First-principles data

r2SCAN+SOC gives Cu incorporated on the Hf sublattice in dihafnium silicide (space group I4/mcm) (on 1 of 16 sublattice sites) a density of states within about 0.4 eV of the Fermi level of 0.545 states/eV per atom.
r2SCAN gives Sr2Au4Al3Ge (space group P-4m2) a density of states within about 0.4 eV of the Fermi level of 0.390 states/eV per atom.
SCAN gives ScGeSb (space group P4/nmm) (remark: doubtful) a density of states within about 0.4 eV of the Fermi level of 0.628 states/eV per atom.
r2SCAN+D3(BJ)-ATM gives vanadium incorporated on the Pd sublattice in TaPd2 (space group Immm) (on 1 of 18 sublattice sites) a density of states within about 0.4 eV of the Fermi level of 0.600 states/eV per atom, a spin polarisation near the Fermi level of 1.80 %, a net spin moment of the cell of 3.385 μB and a largest spin moment on one atom of 2.355 μB.
r2SCAN predicts that Ba2Zn3Ga4Sn (space group P-4m2) has a density of states within about 0.4 eV of the Fermi level of 0.340 states/eV per atom.
r2SCAN gives Ca incorporated on the Sr sublattice (next to 6 Au and 12 Pd) in Sr2Pd5Au5 (space group Pmmm) (on 1 of 4 sublattice sites) a density of states within about 0.4 eV of the Fermi level of 0.422 states/eV per atom.
r2SCAN+D3(BJ) gives W3GeSi5 (space group Fmm2) a density of states within about 0.4 eV of the Fermi level of 0.115 states/eV per atom.
N12 gives a neutral Sr vacancy in Ba3Sr2Al5Sn (space group P-6m2) (33-atom cell) a density of states within about 0.4 eV of the Fermi level of 0.555 states/eV per atom.
r2SCAN gives Te incorporated on the S sublattice in Pt2AgS4 (space group I41/amd) (on 1 of 16 sublattice sites) a density of states within about 0.4 eV of the Fermi level of 0.496 states/eV per atom.
HSEsol gives Ir incorporated on the Co sublattice in MgLa4Co (space group F-43m) (on 1 of 4 sublattice sites) a density of states within about 0.4 eV of the Fermi level of 0.795 states/eV per atom.
HISS gives a neutral As-on-Ga antisite (site 2 of 3) in Ga3AlN2As2 (space group Cm) (32-atom cell) a density of states within about 0.4 eV of the Fermi level of 0.041 states/eV per atom.
r2SCAN+SOC gives a neutral Au-site vacancy in Ca2Au3Zn6 (space group P31m) (33 atoms/cell) a density of states within about 0.4 eV of the Fermi level of 0.403 states/eV per atom.